Simulation summary

Within DD-RSH-CAM, a vacant oxygen site in trigonal barium calcium carbonate (P321) (Wyckoff site 6g, x = 0.19, y = 0.51, z = 0.64) (remark: further charges may be stable) is found to have a (2+/1+) thermodynamic transition level above the valence band edge of 3.56 eV, a (2+/1+) thermodynamic transition level below the conduction band edge of 5.44 eV, a (1+/0) thermodynamic transition level above the valence band edge of 4.48 eV and a (1+/0) thermodynamic transition level below the conduction band edge of 4.52 eV.
Within DFT-HSE06, a vacant zinc site in wurtzite zinc oxide (P6_3mc) is found to have a (1+/0) thermodynamic transition level above the valence band edge of 0.34 eV, a (1+/0) thermodynamic transition level below the conduction band edge of 2.19 eV, a (0/1-) thermodynamic transition level above the valence band edge of 0.74 eV, a (0/1-) thermodynamic transition level below the conduction band edge of 1.79 eV, a (1-/2-) thermodynamic transition level above the valence band edge of 1.09 eV and a (1-/2-) thermodynamic transition level below the conduction band edge of 1.44 eV.
Within DFT-HSE06, lithium substituting for cadmium in rhombohedral Cd4Te3Se (R3m) (3a site at (0, 0, 0)) is found to have a (0/1-) thermodynamic transition level above the valence band edge of 0.07 eV and a (0/1-) thermodynamic transition level below the conduction band edge of 1.12 eV.
Within DD-RSH-CAM, interstitial hydrogen in chalcopyrite silver indium telluride is found to have a (1+/1-) thermodynamic transition level above the valence band edge of 0.97 eV and a (1+/1-) thermodynamic transition level below the conduction band edge of 0.29 eV.